DFT results

Formula & Case & Method & Remark & Hole capture cross section by direct multiphonon emission at 150 K for the defect in charge state -1 [cm²] & Hole capture cross section by direct multiphonon emission at 450 K for the defect in charge state -1 [cm²] & Hole capture coefficient C$_p$ at 300 K by direct multiphonon capture, initial charge state -1 [cm³/s] & Activation energy of the hole capture cross section near 300 K for charge state -1 [eV] \\
\hline
4H-SiC & Si vacancy next to an As substitutional on Si, on the hexagonal site of Si and the quasi-cubic site of Si, net spin 3 μB at charge 0 and 2 μB at charge -1, in a metastable form at charge -1 & HSE06 + one-dimensional multiphonon theory & the same atoms are lower as another defect; the spin is unsure; other routes probably dominate; such values missed their lab check badly, and real capture can be far faster & 3.6e-23 & 1.3e-22 & 4.3e-16 & 0.04 \\